With GGA-PBEsol, we obtain for the band of the O-H stretch of hydrogen-bonded OH bonded to Si (one mode per cell) at the reacting site after the step O-H* + HfCl4 → O-HfCl3* + HCl on silicon (111) surface terminated with one OH group per outermost atom (lateral cell size 1.2 nm²) (remark: an idealized termination; the product may have lower forms) a vibrational frequency in the harmonic approximation of 3348 1/cm.